| Compound | Space group | System | Theory | Remark | Surface formation energy [J/m2] |
|---|---|---|---|---|---|
| Mg₂ScS₃ | No. 194 | (10-18) surface | r2SCAN+rVV10 | - | 1.03 |
| Sc3Hf4N8 | C2/m | (010) surface | r2SCAN meta-GGA | - | 1.38 |
| ordered ZnTe₀.₂₅Se₀.₇₅ | No. 215 | (1 0 0) surface | r2SCAN+rVV10 | - | 0.65 |
| BaFe₃PtSb₁₂ | No. 148 | (10-11) surface, spin-unpolarized | r2SCAN meta-GGA | may be polar | 0.99 |